Computed values

Task: estimate the PET-MAD-S 1.6+D3(BJ) (machine-learned potential) result for AgHF2 (R-3m).
Answer: lowest zone-center optical phonon frequency (negative if imaginary) 109.7 cm-1

Q: What does PET-OMAD-S (machine-learned potential) give for K2NiF4-type TiSr2O4 (P = 15 GPa)?
A: The lowest zone-center optical phonon frequency (negative if imaginary) is 140.7 cm-1.

Task: estimate the AM05 result for Zn3Cs2N2S (P6/mmm).
Answer: lowest zone-center optical phonon frequency (negative if imaginary) -114.9 cm-1

Task: estimate the PET-MAD-S 1.6 (machine-learned potential) result for Sc4YN5 (Immm).
Answer: lowest zone-center optical phonon frequency (negative if imaginary) 154.1 cm-1

Task: estimate the GGA-PBEsol result for rutile-type CoF2 ((001) biaxial strain, ε = -0.8%) (remark: doubtful).
Answer: lowest zone-center optical phonon frequency (negative if imaginary) 70.80 cm-1

Q: What does PBE+D3(BJ) give for Hf3Zr2Se10 (P-3m1)?
A: The lowest zone-center optical phonon frequency (negative if imaginary) is 14.39 cm-1.

Q: What does GGA-PBE give for CdMgSe2 (R3m) (under biaxial strain of +1% in the (10-10) plane, other dimensions fixed)?
A: The lowest zone-center optical phonon frequency (negative if imaginary) is 46.29 cm-1.

Task: estimate the GGA-PBE result for Sn3TiS8 (R-3m) (lattice fixed to that of ZrSn3S8).
Answer: lowest zone-center optical phonon frequency (negative if imaginary) -88.95 cm-1

Q: What does GGA-PBEsol give for In5P2As2Sb (I-4m2)?
A: The lowest zone-center optical phonon frequency (negative if imaginary) is 33.48 cm-1.

Task: estimate the PET-OMAD-S (machine-learned potential) result for AlGa2In3P6 (C222).
Answer: lowest zone-center optical phonon frequency (negative if imaginary) 67.90 cm-1

Q: What does PET-OMat-S (machine-learned potential) give for Sn3Cu2Ni6Pd (P-3m1)?
A: The lowest zone-center optical phonon frequency (negative if imaginary) is 45.97 cm-1.

Task: estimate the SevenNet-0 (machine-learned potential) result for PbSi5 (P3m1) (remark: doubtful: it relaxed to a cell whose proportions differ from the given one's by over 8%).
Answer: lowest zone-center optical phonon frequency (negative if imaginary) 45.79 cm-1

Task: estimate the GGA-PBEsol result for Pb2SSe (P4/mmm) ([001] axis strained uniaxially by -1%).
Answer: lowest zone-center optical phonon frequency (negative if imaginary) 15.27 cm-1

Q: What does r²SCAN give for SiO2 (P6522)?
A: The lowest zone-center optical phonon frequency (negative if imaginary) is -56.78 cm-1, the mean clamped-ion dielectric constant is 1.935, the isotropically averaged refractive index n(λ → ∞) is 1.391 and the optical anisotropy Δn (n_e − n_o) is 0.005.
In the lab, SiO2 (amorphous) shows an electronic permittivity of 2.15 (high-frequency dielectric constant) and a refractive index of 1.458 (fibre core). In the lab, SiO2 (quartz (amethyst), P3121) shows a size of the birefringence of 0.009 (single crystal).

Task: estimate the PET-OMat-S (machine-learned potential) result for SnSi9 (I-4).
Answer: lowest zone-center optical phonon frequency (negative if imaginary) 124.5 cm-1

Q: What does PET-MAD-S 1.6 (machine-learned potential) give for a 2D slab of Sb4SeTe5 (strained +0.5% along both in-plane axes)?
A: The lowest zone-center optical phonon frequency (negative if imaginary) is 36.22 cm-1.